First-principles data

Crystal, Space group, Theory, ρ [g cm⁻³], ⟨d_NN⟩ [Å], Lattice parameter a [Å], b-axis length [Å], Lattice constant c [Å], Average N-site bond length (4 nearest neighbors) [Å]
Ga3AlN3Sb, Pmm2, DFT-LDA, 5.481, 2.008, 3.092, 3.142, 12.47, 1.926